gas-phase ion-pair formation e⁻ + Hf(OMe)4(NHMe2) → Hf(OMe)3(NHMe2)⁺ + OCH3⁻ + e⁻
functional: r2SCAN-D4//ωB97X-D3(BJ)
remark: not checked against measurements
thermodynamic threshold energy at 0 K: 7.51 eV

the gas-phase ion-pair formation e⁻ + ZnMe(NiPr2) → ZnMe⁻ + NiPr2⁺ (rearranged) + e⁻
functional: PBE0-D3(BJ)//ωB97X-D3(BJ)
remark: not checked against measurements
thermodynamic threshold energy at 0 K: 7.36 eV